Calculated properties

Q: What does MS-PBEl give for the (100) surface of Na4OI2 (space group I4/mmm) (11.6 Å film)?
A: The VBM depth below vacuum is 4.26 eV.

Task: estimate the r²SCAN result for marcasite-type nickel diselenide(001) surface (space group Pnnm) (5.4 Å film).
Answer: E_surf 0.46 J m-2

Q: What does optB88-vdW give for antifluorite magnesium methanide?
A: The calculated largest gap near EF is 0.888 eV and the calculated energy gap between occupied and unoccupied states is 0.888 eV.

Task: estimate the PET-OMAD-S (machine-learned potential) result for the (100) surface of Ca6AuAg (space group I4/mmm) (10.4 Å film).
Answer: E_surf 0.49 J m-2

Q: What does r²SCAN give for neutral V_Pd (next to 4 Pd and 8 Pt) in Ir-Pt-Pd compound IrPt4Pd3 (space group C2/m) (32-atom cell)?
A: The electronic density of states near the Fermi level (within about 0.4 eV) is 1.349 states/eV per atom.

Task: estimate the r2SCAN+D3(BJ) result for Pd2GeO6 (space group C2/m).
Answer: electron band mass 1.00 m_0

Q: What does HSE06 give for the (010) surface of In4AsSb3 (space group C2/m) (4.2 Å film) (remark: doubtful)?
A: The vacuum work function is 4.63 eV.

Task: estimate the MS1 result for copper palladium nitride (PdCu3N) (space group Pm-3m).
Answer: electronic density of states near the Fermi level (within about 0.4 eV) 0.131 states/eV per atom